Compound; Symmetry; System; Functional; Theoretical band gap [eV]
GeSb2SeTe3; Pm, monoclinic; -1% biaxial strain in the (001) plane; HSE06; 0.4